{"formula": "AgCuFe2O4", "sg": "P-6m2", "case": "Au substituting for Ag, 1 in 4", "xc": "PBEsol+DMFT", "largest lasting moment of a d shell in the paramagnet [μB]": 4.735, "largest instantaneous moment of a d shell [μB]": 4.760}